Cd2AsBr (P3m1), neutral bromine vacancy, periodic cell with 36 atoms
functional: PBEsol
D(E) averaged from about 0.4 eV below to about 0.4 eV above EF: 0.157 states/eV per atom

TaWO4 (Cmmm), N substituting for O (next to 1 Ta and 2 W), 25% N
functional: PBE
remark: doubtful: the cell's symmetry or starting geometry may have kept it from a lower structure
D(E) averaged from about 0.4 eV below to about 0.4 eV above EF: 0.499 states/eV per atom

TaNb2Co3 (P4/mmm)
functional: r²SCAN+rVV10
D(E) averaged from about 0.4 eV below to about 0.4 eV above EF: 0.466 states/eV per atom
spin polarisation near the Fermi level: 39.93 %
max. atomic spin moment ms: 1.713 Bohr magnetons

NbSnS3Se (P3m1), chlorine at the sulfur position (site 1 of 3), with 16.7% chlorine
functional: LDA
D(E) averaged from about 0.4 eV below to about 0.4 eV above EF: 0.391 states/eV per atom

ordered Ga0.5Al0.5 (R-3m), tin at the aluminum position, sublattice concentration 1/16
functional: r2SCAN
remark: doubtful
D(E) averaged from about 0.4 eV below to about 0.4 eV above EF: 0.371 states/eV per atom

ScTa2V (Pmm2)
functional: PBE
D(E) averaged from about 0.4 eV below to about 0.4 eV above EF: 1.258 states/eV per atom

Mg2PtAg (P4/mmm), neutral Pt vacancy, 32-atom cell
functional: PBEsol
D(E) averaged from about 0.4 eV below to about 0.4 eV above EF: 0.333 states/eV per atom

TiRuO4 (P-421m), nitrogen at the oxygen position (next to 1 Ru and 2 Ti), with 12.5% nitrogen
functional: AM05
D(E) averaged from about 0.4 eV below to about 0.4 eV above EF: 0.508 states/eV per atom

TaNbCo6 (P-6m2)
functional: PBE
D(E) averaged from about 0.4 eV below to about 0.4 eV above EF: 1.034 states/eV per atom

TiMo3CN3 (P3m1), boron at the nitrogen position (site 2 of 6), with 16.7% boron
functional: TPSS
D(E) averaged from about 0.4 eV below to about 0.4 eV above EF: 0.470 states/eV per atom

TiV7Al4C4 (Pm), niobium at the vanadium position (site 7 of 7), with 7.14% niobium
functional: r2SCAN
D(E) averaged from about 0.4 eV below to about 0.4 eV above EF: 0.503 states/eV per atom

Li3Ag (Fm-3m), neutral silver vacancy, periodic cell with 32 atoms
functional: r2SCAN
D(E) averaged from about 0.4 eV below to about 0.4 eV above EF: 0.342 states/eV per atom

TiHfCN (R3m), neutral hafnium vacancy, periodic cell with 28 atoms
functional: PBEsol
D(E) averaged from about 0.4 eV below to about 0.4 eV above EF: 0.205 states/eV per atom

CSi2 (P3m1), neutral oxygen at an interstitial site, periodic cell with 24 atoms
functional: PBE
remark: doubtful: the cells may differ in a second way, such as a distortion that only some of them made, so their differences needn't come from the stated change
D(E) averaged from about 0.4 eV below to about 0.4 eV above EF: 0.157 states/eV per atom

ordered HfS0.5SeTe0.5 (P3m1), neutral selenium-on-tellurium antisite, periodic cell with 24 atoms
functional: r²SCAN+D3(BJ)
remark: doubtful
D(E) averaged from about 0.4 eV below to about 0.4 eV above EF: 0.090 states/eV per atom

actinium dihydride (Fm-3m), neutral actinium vacancy, periodic cell with 48 atoms
functional: PBEsol
D(E) averaged from about 0.4 eV below to about 0.4 eV above EF: 0.279 states/eV per atom

BaMg4Si3 (P4/mmm)
functional: PBE+D4
D(E) averaged from about 0.4 eV below to about 0.4 eV above EF: 0.170 states/eV per atom

TiIrO4 (Cmmm), neutral oxygen vacancy (next to 2 Ir and 1 Ti), periodic cell with 24 atoms
functional: PBEsol
D(E) averaged from about 0.4 eV below to about 0.4 eV above EF: 0.421 states/eV per atom

Ti5CN4 (C2/m)
functional: LDA
D(E) averaged from about 0.4 eV below to about 0.4 eV above EF: 0.376 states/eV per atom

YB6 (Pm-3m)
functional: r2SCAN
D(E) averaged from about 0.4 eV below to about 0.4 eV above EF: 0.117 states/eV per atom

Zr2Ni (I4/mcm), Cu substituting for Ni, under +1.2% of biaxial strain in the (001) plane, 25% Cu
functional: PBE
D(E) averaged from about 0.4 eV below to about 0.4 eV above EF: 1.073 states/eV per atom

ordered Hf0.5Zr0.5N (I41/amd), neutral zirconium-on-hafnium antisite, periodic cell with 32 atoms
functional: r2SCAN
D(E) averaged from about 0.4 eV below to about 0.4 eV above EF: 0.311 states/eV per atom

LuCu5 (F-43m), Zn substituting for Cu (6-fold site), 1 in 20
functional: PBE
D(E) averaged from about 0.4 eV below to about 0.4 eV above EF: 0.478 states/eV per atom

ordered Na0.5Li0.5Ga4 (C2/m)
functional: PBE
D(E) averaged from about 0.4 eV below to about 0.4 eV above EF: 0.218 states/eV per atom

ordered ZnInSe1.5S0.5 (P4/mmm)
functional: r2SCAN
D(E) averaged from about 0.4 eV below to about 0.4 eV above EF: 0.216 states/eV per atom
ω_max(Γ) of the simulation cell: 217.1 cm-1

ordered Ta0.5Nb0.5S1.5Se0.5 (P3m1), antimony at the niobium position, sublattice concentration 1/4
functional: PBE+D3(BJ)
D(E) averaged from about 0.4 eV below to about 0.4 eV above EF: 0.530 states/eV per atom

CuAuAgSn (F-43m)
functional: optB88-vdW
D(E) averaged from about 0.4 eV below to about 0.4 eV above EF: 0.248 states/eV per atom

ordered W0.25Mo0.75N (P-3m1), neutral tungsten vacancy, periodic cell with 32 atoms
functional: RPBE
D(E) averaged from about 0.4 eV below to about 0.4 eV above EF: 0.383 states/eV per atom

zinc (Cmcm)
functional: PBE+D3(BJ)
D(E) averaged from about 0.4 eV below to about 0.4 eV above EF: 0.198 states/eV per atom

NbW2MoS8 (P3m1), neutral Mo-on-W antisite (site 1 of 2), 36-atom cell
functional: PBE+D3(BJ)
remark: doubtful
D(E) averaged from about 0.4 eV below to about 0.4 eV above EF: 0.189 states/eV per atom

Hf2Zr2CN3 (R-3m), Sn substituting for Zr, 1 in 8
functional: PBEsol
D(E) averaged from about 0.4 eV below to about 0.4 eV above EF: 0.292 states/eV per atom

ReNi2In (Fm-3m)
functional: r2SCAN
D(E) averaged from about 0.4 eV below to about 0.4 eV above EF: 0.852 states/eV per atom
spin polarisation near the Fermi level: 6.78 %
max. atomic spin moment ms: 1.258 Bohr magnetons